Calculated properties

Within r²SCAN, the Ca_{Co} defect in cobalt disilicide (space group No. 225) (remark: not checked against measurements) is found to have a Ca impurity formation energy, referenced to bulk Ca and bulk Co of 4.66 eV.